{"formula": "4H-silicon carbide", "case": "interstitial C complexed with an interstitial H atom, 4H polytype, charge -1, C1 symmetry, local vibrational mode: the highest of 7 found about its light atoms, mainly a stretch of C-H", "xc": "r²SCAN", "remark": "further local modes may be missing", "fractional contribution of the defect's hydrogen atom to the kinetic energy of the mode": 0.93, "fractional contribution of the defect's carbon atom to the kinetic energy of the mode": 0.07, "angle of the mode eigenvector to the crystallographic c axis at the defect's hydrogen atom [°]": 42}
{"formula": "low quartz (silica)", "case": "C-on-Si substitution complexed with a Si-site vacancy, charge 0, C1 symmetry, local vibrational mode: the 2nd highest of 5, in a phonon gap", "xc": "r²SCAN", "remark": "may depend on the cell's size and k-points", "fractional contribution of the defect's carbon atom to the kinetic energy of the mode": 0.32, "normalised kinetic energy distribution (KED) weight in the mode for a neighbouring O atom 1.41 Å away from the defect's O": 0.18, "fractional contribution to the kinetic energy of the mode from one oxygen atom located 1.39 Å from the defect carbon": 0.16, "fractional contribution to the kinetic energy of the mode from one oxygen atom located 1.36 Å from the defect carbon": 0.10, "fractional contribution of the defect's oxygen atom to the kinetic energy of the mode": 0.08, "fractional contribution to the mode kinetic energy from a Si atom in the neighbourhood of the defect": 0.04}
{"formula": "diamond cubic silicon", "sg": "Fd3̄m", "case": "substitutional Te impurity complexed with an interstitial C atom, charge +2, C1 symmetry, local vibrational mode: the 4th highest of 5, mostly of atoms other than the defect's C", "xc": "r²SCAN", "fraction of the mode's kinetic energy on a Si atom 1.80 Å from the defect's C atom": 0.41, "fractional contribution of a nearby silicon atom to the kinetic energy of the mode (greater of 2 such contributions)": 0.22, "normalised kinetic energy distribution (KED) weight of the Si atom contributing less to the mode out of 2 nearby": 0.14, "fractional contribution of the defect's carbon atom to the kinetic energy of the mode": 0.06, "fraction of the mode's kinetic energy on a Si atom 1.91 Å from the defect's C atom": 0.02}
{"formula": "monoclinic HfO2", "sg": "P21/c", "case": "interstitial B, charge -1, C1 symmetry, local vibrational mode: the only one, mainly a stretch of O-B", "xc": "r²SCAN", "fractional contribution of the defect's boron atom to the kinetic energy of the mode": 0.63, "fractional contribution to the kinetic energy of the mode from one oxygen atom located 1.40 Å from the defect boron": 0.36}
{"formula": "beta-silicon nitride", "sg": "P6₃/m", "case": "Ge-on-Si substitution complexed with a Si-on-N antisite, charge +3, Cs symmetry, local vibrational mode: the 3rd highest of 4, mostly of atoms other than the defect's Si, in a phonon gap", "xc": "r²SCAN", "remark": "may lie within the host's longitudinal optical band", "fraction of the mode's kinetic energy on an N atom 1.74 Å from the defect's Si (larger fraction of 2 such atoms)": 0.37, "proportion of the vibrational mode's kinetic energy carried by an N neighbour 1.74 Å away from the Si of the defect (lesser share of 2 such neighbours)": 0.29, "fractional contribution to the mode kinetic energy from a N atom in the neighbourhood of the defect": 0.05}
{"formula": "alpha-alumina", "case": "C-on-O substitution complexed with an interstitial H atom, charge +3, C1 symmetry, local vibrational mode: the 4th highest of 4", "xc": "r²SCAN", "fractional contribution of the defect's carbon atom to the kinetic energy of the mode": 0.60, "fractional contribution to the kinetic energy of the mode from one oxygen atom located 1.47 Å from the defect carbon": 0.21, "fractional contribution to the kinetic energy of the mode from one oxygen atom located 1.51 Å from the defect carbon": 0.08, "angle of the mode eigenvector to the crystallographic c axis at the defect's carbon atom [°]": 23}
{"formula": "wurtzite GaN", "sg": "P63mc", "case": "Si on Ga's site, charge +1, C3v symmetry, local vibrational mode: the 4th highest of 5, 2-fold degenerate, in a phonon gap", "xc": "r²SCAN", "normalised kinetic energy distribution (KED) weight of the Ga atom contributing less to the mode out of 2 nearby": 0.03}